First-principles data

* IrGa4Al in I4/mcm, Si substituting for Ga, 1 in 16: r2SCAN+D3(BJ)-ATM (remark: doubtful) D(E) averaged from about 0.4 eV below to about 0.4 eV above EF 0.329 states/eV per atom
* Cu2Al3 in P-3m1, (11-20) surface, 4.1 Å film: HISS (remark: doubtful: it includes the strain energy of another functional's geometry) E_surf 1.07 J m-2
* Ti7Nb3 in C2/m: DFT (r2SCAN) (remark: doubtful: it includes the strain energy of another functional's geometry) ΔEf 0.08 eV per atom
* trigonal Cs2BiF6 in #164, (10-10) facet, 16.8 Å thick: DFT (LDA) (remark: doubtful: it includes the strain energy of another functional's geometry) E_surf 0.23 J m-2
* Nb2MoCo in P4/mmm: SevenNet-l3i5 (machine-learned potential) G_VRH 23.96 GPa, aggregate Young's modulus Y (VRH) 69.18 GPa, elastic tensor component C11 230.6 GPa, elastic tensor component C12 201.7 GPa, elastic tensor component C13 186.5 GPa, elastic tensor component C33 233.2 GPa
* orthorhombic Fe2CoPtB2 in #42, (110) facet, 7.4 Å thick: DFT-PBEsol average nearest-neighbor distance ⟨dNN⟩ 2.053 angstrom, slab thickness between the outermost nuclei 6.378 angstrom, shortest interatomic distance 1.899 angstrom
* tetragonal La5Al2Sn in #140, neutral Al_Sn defect, vs. pure elements, 32 atoms/cell: hybrid DFT (HSE06) (remark: doubtful: it includes the strain energy of another functional's geometry) energy of formation 1.50 eV
* hexagonal Sc4SnN2S in #187, neutral v_N defect, periodic cell with 32 atoms: BEEF-vdW D(E) averaged from about 0.4 eV below to about 0.4 eV above EF 0.434 states/eV per atom
* rhombohedral HfTa2MoC3 in #160, (11-20) facet, 7.8 Å thick: DFT-PBEsol E_surf 3.55 J m-2
* hexagonal Ca3Ag3As2Sb in #189, (10-10) facet, 18.7 Å thick: DFT (r2SCAN) E_surf 0.96 J m-2
* tetragonal La5Ag2In in #140, neutral v_La defect (14-fold site), vs. pure elements, 32 atoms/cell: DFT-PBEsol energy of formation 1.38 eV
* Cd10SSe5Te4 in P1, neutral Cu interstitial, 40-atom cell, from the pure elements: DFT (r2SCAN) energy of formation 1.72 eV
* monoclinic Y2InAlN4 in #6, neutral O_i defect, periodic cell with 32 atoms: HISS calculated largest spacing between adjacent energy levels near the Fermi level 2.946 eV, calculated gap between the highest occupied and lowest unoccupied levels 2.946 eV
* orthorhombic Hf6In5Sb in #65, (010) facet, 13.2 Å thick: AM05 D(E) averaged from about 0.2 eV below to about 0.2 eV above EF 0.698 states/eV per atom
* orthorhombic ScZnCrO4 in #74: DFT-PBEsol largest atomic spin magnetic moment 2.414 Bohr magnetons
* tetragonal K2MgH4 in #139, (001) facet, 13.4 Å thick: HSE12s (remark: doubtful: it includes the strain energy of another functional's geometry) E_surf 0.12 J m-2
* rhombohedral Bi2S2Se in #166, free-standing 2D crystal, 1 ML: DFT (LDA) calculated bandgap energy 0.98 eV
* Fe3Sn, (10-10) film, about 9 Å thick: BLYP electron work function 4.02 eV
* tetragonal ThSiSe in #139, Sb_Si defect, sublattice concentration 1/10: DFT-PBEsol (remark: doubtful) substitution energy -0.48 eV
* tetragonal RbNaMg2Bi2 in #99, Li_Mg defect, sublattice concentration 1/8: DFT (r2SCAN) cell parameter a 4.779 angstrom, lattice parameter c 8.866 angstrom, mean dopant–neighbour distance over the 4 closest atoms 2.980 angstrom, volume change per atom -0.317 %
* cubic HfRhCuAl in #216, Sc_Hf defect, sublattice concentration 1/8: DFT (r2SCAN) D(E) averaged from about 0.4 eV below to about 0.4 eV above EF 0.531 states/eV per atom
* tetragonal LaPt2ZnSi in #129: DFT (r2SCAN) cell parameter a 4.239 angstrom, lattice parameter c 10.47 angstrom
* monoclinic MgV2P2O10 in #12, Al_V defect, sublattice concentration 1/6: r2SCAN+rVV10 (remark: doubtful: it includes the strain energy of another functional's geometry) substitution energy 0.72 eV
* Zr2N in P-3m1, neutral Zr vacancy, 27-atom cell: HSE12s D(E) averaged from about 0.4 eV below to about 0.4 eV above EF 0.572 states/eV per atom